{"formula": "VMnB₃", "sg": "Cmcm", "xc": "r²SCAN, from the optical spectrum", "free-carrier plasma energy [eV]": 3.57}
{"formula": "Y5Zn2Sb", "sg": "I4/mcm", "xc": "r²SCAN, from the optical spectrum", "free-carrier plasma energy [eV]": 1.80}
{"formula": "Hf₂Sn", "sg": "Pnma", "xc": "r²SCAN+rVV10, from the optical spectrum", "free-carrier plasma energy [eV]": 2.25}
{"formula": "Hf₃SiC", "sg": "Cmcm", "xc": "r²SCAN+rVV10, from the optical spectrum", "free-carrier plasma energy [eV]": 4.10}
{"formula": "Hf3C2O", "sg": "C2/m", "case": "wavelength: 633, thickness: 10", "xc": "r²SCAN, from the optical spectrum", "free-carrier plasma energy [eV]": 4.60}
{"formula": "Zr₂NiGe₂", "sg": "C2/m", "xc": "r²SCAN, from the optical spectrum", "free-carrier plasma energy [eV]": 2.68}
{"formula": "C14 ZrAl2", "sg": "P63/mmc", "xc": "r²SCAN, from the optical spectrum", "free-carrier plasma energy [eV]": 2.27}
{"formula": "Sc₂Mo", "sg": "I4/mmm", "case": "wavelength: 633, thickness: 10", "xc": "PBEsol, from the optical spectrum", "free-carrier plasma energy [eV]": 4.56}
{"formula": "hexagonal NbB₂", "xc": "r²SCAN, from the optical spectrum", "free-carrier plasma energy [eV]": 8.66}
{"formula": "ErFe2Al", "sg": "P63/mmc", "xc": "r²SCAN, from the optical spectrum", "free-carrier plasma energy [eV]": 1.72}
{"formula": "Sc2AlSi2", "sg": "P4/mbm", "xc": "r²SCAN, from the optical spectrum", "free-carrier plasma energy [eV]": 3.36}
{"formula": "MnPd₄Au₃", "sg": "I4/mmm", "xc": "r²SCAN, from the optical spectrum", "free-carrier plasma energy [eV]": 5.28}